First-principles data

| formula | symmetry | case | theory | remark | result |
|---|---|---|---|---|---|
| BaNbAs | #129 | neutral Ba interstitial (Ba$_\text{i}$), 48-atom cell, chemical potentials of the pure elements | HSE06 | doubtful: it includes the strain energy of another functional's geometry | formation enthalpy 2.46 eV |
| V3P | Pm-3n | As substituting for P, 1 in 8 | GAM | - | electronic density of states near the Fermi level (within about 0.4 eV) 0.785 states/eV per atom |
| Ba$_{2}$In$_{2}$O$_{5}$ (barium indium oxide) | #123 | - | HSE06 | - | formation energy from the elements -2.06 eV per atom |
| Na2TeO3 | P21/c | - | r²SCAN0 | - | calculated widest gap in the density of states around E$_{F}$ 5.521 eV; calculated HOMO-LUMO gap 5.521 eV |
| rock-salt SnSe | Fm-3m | Nb substituting for Sn, 25% Nb | PBEsol | doubtful: the moment doesn't fit the electron count, so bands are partly filled on this k-mesh | total spin moment per cell 2.812 μB; max. atomic spin moment m$_{s}$ 2.234 μB |
| Ta3Nb4N7 | Amm2 | - | PBEsol | - | electronic density of states near the Fermi level (within about 0.4 eV) 0.126 states/eV per atom |
| AgZnCdTlS4 | I-4 | - | SOGGA | - | volume per atom 23.0 Å³ per atom |
| Co$_{4}$Ni | #12 | - | MEAM (force field) | - | modulus of rigidity (Hill average) 87.38 GPa; aggregate Young's modulus Y (VRH) 229.3 GPa; Voigt-Reuss-Hill Poisson ratio ν$_{VRH}$ 0.312; polycrystalline P-wave velocity 6.006 km s⁻¹; polycrystalline transverse sound velocity 3.139 km s⁻¹; θ$_{D}$ from the mean sound velocity 469.7 K |
| Na2ScCrSe4 | P2/m | Cd substituting for Cr, 1 in 4 | r2SCAN | doubtful: the moment doesn't fit the electron count, so bands are partly filled on this k-mesh | total spin moment per cell 8.444 μB; max. atomic spin moment m$_{s}$ 3.082 μB |
| AsSe$_{2}$ | #5 | - | LDA | - | directional harmonic mean hole mass ⟨1/m$_{h}$*⟩⁻¹ 0.507 m_0 |
| Y$_{3}$IrPd$_{2}$Al$_{3}$ | #157 | Pt on the Pd site (Pt$_\text{Pd}$), substituted fraction x = 1/6 | r²SCAN+SOC | - | energy of substitution -0.91 eV |
| ScBiS3 | P21/m | Sb substituting for S (next to 3 Bi), 1 in 24 | LDA | doubtful: it includes the strain energy of another functional's geometry | energy of substitution 1.72 eV |
| In$_{2}$PSb | #11 | (010)-oriented surface, film thickness 11.0 Å | PBEsol | - | electronic density of states near the Fermi level (within about 0.2 eV) 0.404 states/eV per atom |
| Ti$_{4}$NbMo$_{3}$C$_{4}$ | #160 | neutral Ti on the Mo site (Ti$_\text{Mo}$), supercell size: 24 atoms | HISS | - | electronic density of states near the Fermi level (within about 0.4 eV) 0.529 states/eV per atom |
| LuCu2Si2 | I4/mmm | - | HSEsol+SOC | - | electronic density of states near the Fermi level (within about 0.2 eV) 0.163 states/eV per atom |
| rock-salt lead(II) telluride | - | Pd on the Pb site (Pd$_\text{Pb}$), substituted fraction x = 1/16 | PBEsol | - | energy of substitution 1.59 eV |
| HfTi$_{2}$Ge$_{2}$ | #127 | neutral Hf-site vacancy (V$_\text{Hf}$), supercell size: 30 atoms | r²SCAN+SOC | - | electronic density of states near the Fermi level (within about 0.4 eV) 0.687 states/eV per atom |
| SrCa$_{8}$Mg$_{4}$ | #12 | Ta on the Ca site (Ta$_\text{Ca}$) (14-fold site), substituted fraction x = 1/16 | HSE06 | doubtful: it includes the strain energy of another functional's geometry | energy of substitution 3.99 eV |
| chalcopyrite copper aluminum sulfide | #122 | Ge on the Al site (Ge$_\text{Al}$), substituted fraction x = 1/8 | HSE06 | - | calculated HOMO-LUMO gap 0.000 eV |
| Co$_{2}$N (dicobalt nitride) | #58 | (100)-oriented surface, film thickness 6.3 Å | PBEsol | - | E$_{surf}$ 2.34 J/m^2 |
| ZrSi$_{2}$O$_{6}$ | #15 | (001)-oriented surface, film thickness 10.2 Å | PBEsol | - | calculated direct gap E$_{g}$,dir 3.883 eV |
| LaNi4Ge2 | I4/mcm | (101) surface, 10.5 Å film | r2SCAN | - | work function 3.55 eV |
| Ta$_{4}$MoVC$_{6}$ | #12 | (110)-oriented surface, film thickness 8.8 Å | SG4 | doubtful: it includes the strain energy of another functional's geometry | E$_{surf}$ 2.67 J/m^2 |
| MnAl | P4/mmm | (101) surface, 8.5 Å film | PBEsol | - | electronic density of states near the Fermi level (within about 0.2 eV) 0.792 states/eV per atom; spin polarization ratio near the Fermi energy -37.17 %; max. atomic spin moment m$_{s}$ 2.730 μB |